Simulation summary

When In2Ca4N [I4_1/amd] is calculated with r2SCAN, the indium 5s occupation number per atom is 1.5, the DOS-weighted average of E − EF over occupied In 5s states is -5.18 eV, the indium 5p occupation number per atom is 3.0, the DOS-weighted average of E − EF over occupied In 5p states is -1.28 eV, the nitrogen 2p occupation number per atom is 4.9 and the DOS-weighted average of E − EF over occupied N 2p states is -2.22 eV.

When Rh5Zn4In [P4/mmm] is calculated with r2SCAN, the rhodium 4d occupation number per atom is 8.7, the DOS-weighted average of E − EF over occupied Rh 4d states is -1.98 eV, the zinc 3d occupation number per atom is 10, the DOS-weighted average of E − EF over occupied Zn 3d states is -6.71 eV, the indium 5s occupation number per atom is 1.0 and the DOS-weighted average of E − EF over occupied In 5s states is -6.69 eV.

When AlGa4Hf [P2_1/m] is calculated with r2SCAN, the hafnium 5d occupation number per atom is 3.4, the DOS-weighted average of E − EF over occupied Hf 5d states is -2.52 eV, the gallium 4s occupation number per atom is 1.1, the DOS-weighted average of E − EF over occupied Ga 4s states is -6.23 eV, the gallium 4p occupation number per atom is 2.0 and the DOS-weighted average of E − EF over occupied Ga 4p states is -4.13 eV.

We ran r2SCAN on ZnFe3B2 [C2/m] and found that its iron 3d occupation number per atom is 6.8, its DOS-weighted average of E − EF over occupied Fe 3d states is -2.92 eV, its zinc 3d occupation number per atom is 9.9, its DOS-weighted average of E − EF over occupied Zn 3d states is -7.59 eV, its boron 2p occupation number per atom is 2.8 and its DOS-weighted average of E − EF over occupied B 2p states is -5.35 eV.

When Au7Pd5Ba [Imm2] is calculated with r2SCAN, the barium 5p occupation number per atom is 6.0, the DOS-weighted average of E − EF over occupied Ba 5p states is -12.94 eV, the palladium 4d occupation number per atom is 9.4, the DOS-weighted average of E − EF over occupied Pd 4d states is -2.30 eV, the gold 5d occupation number per atom is 9.8 and the DOS-weighted average of E − EF over occupied Au 5d states is -3.95 eV.

We ran r2SCAN+rVV10 on CdTlK2Br6 [P2_1/c] and found that its potassium 3p occupation number per atom is 6.0, its DOS-weighted average of E − EF over occupied K 3p states is -13.03 eV, its thallium 6s occupation number per atom is 1.6, its DOS-weighted average of E − EF over occupied Tl 6s states is -4.85 eV, its thallium 6p occupation number per atom is 1.2 and its cadmium 4d occupation number per atom is 10.

When NpNiLiS3 [P2_1/m] is calculated with r2SCAN, the nickel 3d occupation number per atom is 8.6, the DOS-weighted average of E − EF over occupied Ni 3d states is -2.31 eV, the neptunium 6d occupation number per atom is 2.2, the neptunium 5f occupation number per atom is 4.1, the DOS-weighted average of E − EF over occupied Np 5f states is -0.85 eV and the sulfur 3p occupation number per atom is 4.7.

We ran r2SCAN+rVV10 on C3H15Mo3N3S4 [P-1] and found that its carbon 2p occupation number per atom is 3.1, its band center ε_2p − E_VBM of occupied C states is -5.90 eV, its sulfur 3p occupation number per atom is 4.6 and its band center ε_3p − E_VBM of occupied S states is -2.47 eV.

We ran r2SCAN+rVV10 on HgGeSe [P2_1/m] and found that its mercury 5d occupation number per atom is 10, its DOS-weighted average of E − EF over occupied Hg 5d states is -7.32 eV, its germanium 4s occupation number per atom is 1.9, its DOS-weighted average of E − EF over occupied Ge 4s states is -7.62 eV, its germanium 4p occupation number per atom is 2.1 and its selenium 4p occupation number per atom is 4.4.

We ran r2SCAN on Cs3NaPb2F9 [P-3m1] and found that its cesium 5p occupation number per atom is 5.9, its DOS-weighted average of E − EF over occupied Cs 5p states is -7.16 eV, its lead 6s occupation number per atom is 1.6, its DOS-weighted average of E − EF over occupied Pb 6s states is -5.52 eV, its lead 6p occupation number per atom is 0.7 and its DOS-weighted average of E − EF over occupied Pb 6p states is -4.66 eV.

When C12H12Cl4CuN2 [P-1] is calculated with r2SCAN+rVV10, the nitrogen 2p occupation number per atom is 3.0, the band center ε_2p − E_VBM of occupied N states is -6.86 eV, the hydrogen 1s occupation number per atom is 0.6, the band center ε_1s − E_VBM of occupied H states is -6.58 eV, the copper 3d occupation number per atom is 9.4 and the band center ε_3d − E_VBM of occupied Cu states is -2.13 eV.

We ran r2SCAN on Sc4NiCu2Zn [R-3m] and found that its scandium 3d occupation number per atom is 2.0, its DOS-weighted average of E − EF over occupied Sc 3d states is -1.89 eV, its nickel 3d occupation number per atom is 8.9, its DOS-weighted average of E − EF over occupied Ni 3d states is -2.07 eV, its copper 3d occupation number per atom is 9.7 and its DOS-weighted average of E − EF over occupied Cu 3d states is -3.37 eV.